Simulation summary

[v2-sregTM] monoclinic GaAlPSb (P2/m): theoretical band-gap energy = 0.00 eV
[PBEsol] tetragonal Ca₄Mg₃ (I4/mmm): density of states within about 0.4 eV of the Fermi energy = 0.825 states/eV per atom
[HSE06] orthorhombic ScPdSi (Pnma), (001) surface, 7.5 Å thick film: density of states within about 0.2 eV of the Fermi energy = 0.655 states/eV per atom
[r²SCAN] Fe2P-type Pd₂Ge: unit-cell edge length a = 6.677 Å, lattice parameter c = 3.514 Å, crystal density = 10.48 g cm⁻³, ⟨dNN⟩ = 2.528 Å, average distance from Pd to its 4 nearest neighbors = 2.587 Å [lab value: a = 6.67 Å (C22), density 10.69 g/cm³ (Fe2P type, X-ray density)]
[r²SCAN] tetragonal IrNiCuAlGa₂ (I4mm): density of states within about 0.4 eV of the Fermi energy = 0.275 states/eV per atom, mixing energy relative to IrNiCuAl₃ and IrNiCuGa₃ in the P4mm structure = 8.925 meV/atom
[r²SCAN+rVV10] monoclinic Ni₅Cu₇ (C2/m): density of states within about 0.4 eV of the Fermi energy = 1.100 states/eV per atom
[HSE06] monoclinic Cu₂B₂S₃Se (C2), phosphorus on the sulfur site (site 2 of 2), 1 of 12 replaced: substitutional energy = 1.25 eV
[HSE06] rhombohedral Ag₃NO₃Se (R3c), calcium on the silver site, 1 of 12 replaced (remark: doubtful: it includes the strain energy of another functional's geometry): substitutional energy = -3.87 eV
[PBEsol] tetragonal K₂TiSnO₆ (P4mm), arsenic on the tin site, 1 of 4 replaced: density of states within about 0.4 eV of the Fermi energy = 0.633 states/eV per atom, electron spin polarization in an energy window around EF = -28.05 %, total magnetic moment per cell = 3.901 μ_B, largest on-site spin moment = 0.324 μ_B
[r²SCAN+D3(BJ)-ATM] monoclinic BaThP₂O₈ (C2/c), neutral vacancy on the phosphorus sublattice, 48 atoms per supercell (remark: doubtful: the cell isn't fully relaxed): total magnetic moment per cell = 1 μ_B, largest on-site spin moment = 0.339 μ_B
[r²SCAN] tetragonal NiAgCu₅ (I4mm), neutral antisite copper on the silver sublattice, vs. pure elements, 35 atoms/cell: E_form = -0.23 eV
[PET-MAD-S 1.6 (machine-learned potential)] trigonal Ga₂AlAs₃ (P31m): lowest zone-centre optic mode frequency (negative when imaginary) = 67.59 1/cm
[LDA] Zn4Se3Te (Amm2), neutral Zn-on-Te antisite, 32-atom cell (remark: doubtful: the moment doesn't fit the electron count, so bands are partly filled on this k-mesh): theoretical largest energy gap near the Fermi level = 0.589 eV, theoretical HOMO-LUMO gap = 0.000 eV
[HSE06] cubic K₂MnH₆ (Fm3̄m): formation energy = -0.14 eV per atom
[PBEsol] tetragonal LaFeSi₃ (I4mm): V/N = 16.6 Å³/atom
[HSE06] tetragonal Mn₂Ge (I4/mmm) (remark: doubtful: the cells may be in different spin or electronic states, so their differences needn't come from the stated change): magnetic moment = 2.23 μB per atom